Simulation summary

Crystal & Case & Theory & Remark & Result \\
\hline
(111) surface of aluminum, initially bare, with 14.5 hydrogen atoms added per square nanometer & recoil ejection of AlH from the surface, AlH launched outward along the surface normal with 4.146 eV, all its atoms at one velocity, 3 Al-H surface bonds, Al 1.58 Å below the highest atom, 0.83 nm² cell at 0 K, single run, the outgoing fragment being the kicked atoms with any ligands still hanging on, minus any that broke away & r²SCAN molecular dynamics & - & surface-ward force on the departing fragment at 9.99 fs 2.26 eV/Å; surface-ward force on the departing fragment at 22.38 fs 2.87 eV/Å; surface-ward force on the departing fragment at 36.94 fs -0.57 eV/Å; surface-ward force on the departing fragment at 52.04 fs 0.14 eV/Å; surface-ward force on the departing fragment at 69.55 fs 2.02 eV/Å; surface-ward force on the departing fragment at 92.38 fs -0.06 eV/Å \\
bare wurtzite ZnO(10-10) after O → 2 F substitution at 0.7 nm⁻² & recoil ejection of Zn from the surface, kick along the outward normal to the Zn atom, which has 2 Zn-O and 2 Zn-F bonds to the surface and lies 1.36 Å below the highest atom, 1.34 nm² cell at 0 K, one trajectory after a recoil of 9.324 eV, the departing fragment being the kicked atoms with any ligands that hung on them, less any that have broken away & r²SCAN molecular dynamics & - & surface-ward force on the departing fragment at 10.09 fs 5.96 eV/Å; surface-ward force on the departing fragment at 22.37 fs 3.74 eV/Å; surface-ward force on the departing fragment at 37.25 fs 2.77 eV/Å; surface-ward force on the departing fragment at 54.99 fs 1.38 eV/Å; surface-ward force on the departing fragment at 72.99 fs 0.84 eV/Å; surface-ward force on the departing fragment at 96.99 fs -1.80 eV/Å \\
rearranged form of amorphous Al2O3 with OH, then modified (added HCl: 3.6 per nm²) & recoil ejection of AlCl(OH2) from the surface, kick along the outward normal to the group AlCl(OH2) as a whole, which has 3 Al-O bonds to the surface and whose Al lies 1.47 Å below the highest atom, 1.11 nm² cell at 0 K, one trajectory after a recoil of 10.38 eV, the departing fragment being the kicked atoms with any ligands that hung on them, less any that have broken away & r²SCAN molecular dynamics & may be off, as the trajectory didn't conserve energy well; a learned potential made the glass & surface-ward force on the departing fragment at 141.47 fs 0.53 eV/Å; surface-ward force on the departing fragment at 189.79 fs 0.88 eV/Å; surface-ward force on the departing fragment at 247.18 fs 3.37 eV/Å \\